RPBE//rev-vdW-DF2 run on Rh(CH2CHCH2)3 on H-precovered Rh(211) (11.2 H/nm²), 1.78 nm² of surface per periodic cell (remark: the same calculation in rev-vdW-DF2 missed its lab check on clean surfaces) finished: Ead (negative = bound) = 0.26 eV
RPBE//rev-vdW-DF2 run on atomic Cl adsorbed on Ru/Si-terminated CsCl-type RuSi(110) precovered with 7.2 Cl per nm², 0.97 nm² of surface per periodic cell (remark: the same calculation in rev-vdW-DF2 missed its lab check on clean surfaces) finished: Ead (negative = bound) = -1.96 eV, adsorption energy difference from the bare surface (positive if weaker) = 0.56 eV
r2SCAN+rVV10//rev-vdW-DF2 run on SiCl4 adsorbed on Ni-terminated δ-Ni2Si(100) (axes b < a < c) precovered with 15.3 Si per nm², 1.05 nm² cell (remark: the same calculation in rev-vdW-DF2 missed its lab check on clean surfaces) finished: Ead (negative = bound) = -0.47 eV
RPBE//rev-vdW-DF2 run on SiH4 adsorbed on Mo(321) precovered with 6.3 Br per nm², 1.11 nm² cell (remark: the same calculation in rev-vdW-DF2 missed its lab check on clean surfaces; the layer rearranges into a higher form than its reference, and a lower one may exist; an adsorbed state may be short-lived; it may split as it lands) finished: Ead (negative = bound) = 0.19 eV
optB88-vdW//rev-vdW-DF2 run on NiCp(NO) adsorbed on Ni/Si-terminated NiSi(111) precovered with 5.2 Cl per nm², 1.16 nm² of surface per periodic cell (remark: the same calculation in rev-vdW-DF2 missed its lab check on clean surfaces; the layer rearranges into a higher form than its reference, and a lower one may exist; the search may have missed a lower arrangement of the layer) finished: Ead (negative = bound) = -1.88 eV, adsorption energy difference from the bare surface (positive if weaker) = 0.98 eV
optB88-vdW//rev-vdW-DF2 run on MoCl4 on Si-precovered (8.9 nm⁻²), Si-terminated Mo3Si(110), 1.35 nm² of surface per periodic cell (remark: the same calculation in rev-vdW-DF2 missed its lab check on clean surfaces) finished: Ead (negative = bound) = -2.13 eV
optB88-vdW//rev-vdW-DF2 run on CH3CCH adsorbed on the Al-terminated NiAl(100) surface (remark: the same calculation in rev-vdW-DF2 missed its lab check) finished: Ead (negative = bound) = -2.94 eV, E_f (vs. CH4(g), H2(g)) = 1.83 eV
rev-vdW-DF2 run on MoH2Cp2 adsorbed on Si-terminated tetragonal MoSi2(112) precovered with 4.8 CH3 per nm², 1.65 nm² of surface per periodic cell (remark: this method missed its lab check on clean surfaces) finished: Ead (negative = bound) = -0.44 eV
RPBE//rev-vdW-DF2 run on SiBr3Cl–ScSi(010) adsorption system (scandium/silicon surface termination, Miller indices in the c < a < b setting) (remark: the same calculation in rev-vdW-DF2 missed its lab check) finished: Ead (negative = bound) = -2.00 eV, formation energy referenced to gas-phase HCl, SiH4, HBr and H2 = -4.65 eV
rev-vdW-DF2 run on MoF6 adsorbed on bare Al(111), coverage 0.91 per nm², intact (remark: the same calculation in r2SCAN+rVV10 missed its lab check; at best metastable, as a reacted form is lower in r2SCAN+rVV10) finished: energy of adsorption, negative when adsorption is favorable = -3.02 eV
r2SCAN+rVV10//rev-vdW-DF2 run on SiCl3CH3 on Co/Si-terminated CoSi2(110) (remark: the same calculation in rev-vdW-DF2 missed its lab check) finished: Ead (negative = bound) = -0.53 eV, formation energy referenced to gas-phase CH4, SiH4, HCl and H2 = -3.02 eV
r2SCAN+rVV10//rev-vdW-DF2 run on Ru(PhEt)(chd) adsorbed on Ru(10-15) precovered with 1.2 PhEt per nm², 1.69 nm² cell, PhEt: ethylbenzene, chd: 1,3-cyclohexadiene (remark: the same calculation in rev-vdW-DF2 missed its lab check on clean surfaces; an adsorbate's ring lies on the surface, and has nearly left its metal) finished: Ead (negative = bound) = -5.85 eV